a wurtzite-type Al0.75Y0.25N(0001) capacitor with Zr-terminated ZrN(111) electrodes at zero bias (single-domain film 8 cation planes thick, atomically sharp contacts, less abundant cation ordered in zigzag chains, rock-salt ZrN strained to match the film, interface at the head of the polarization vector) was studied in r²SCAN+rVV10 (remark: not checked against measurements), where its areal density of contacts from the film's Y to the electrode's Zr equals 8.1 per nm², its shortest length of contacts from the film's Y to the electrode's Zr equals 3.33 Å and its mean length of contacts from the film's Y to the electrode's Zr equals 3.35 Å.